Calculated properties

| crystal | space group | functional | magnitude of the Ni quadrupole coupling constant [MHz] | max. NQR freq. (Ni) [MHz] |
|---|---|---|---|---|
| Rh4NiLa2P3 | P-4m2, No. 115 | DFT (r2SCAN) | 7.03 | 3.51 |